Simulation summary

Formula  Case  Theory  Remark  log10(k_rev/s⁻¹) at 300 °C, per site at unit coverages
reaction NH3* + F* → NH2* + HF* on Mo(110) precovered with 7.1 F per nm²  in-plane cell area 1.12 nm²  harmonic transition-state theory on r²SCAN+rVV10//rev-vdW-DF2  the same calculation in rev-vdW-DF2 missed its lab check on clean surfaces' barriers; the layer rearranges into a higher form than its reference, and a lower one may exist; an adsorbed state may be short-lived  12.6